DFT results

[HSE06 on r2SCAN geometries] amorphous phase of InGaZnO4 (270 K/ps quench), O atom (bonded to 1 In, 1 Ga and 2 Zn at 1.83 to 2.50 Å), melt-quench model no. 7, without defects (remark: such values missed their lab check; a learned potential made the glass): ¹⁷O quadrupole coupling C_Q (eQV_zz/h) = -3.69 MHz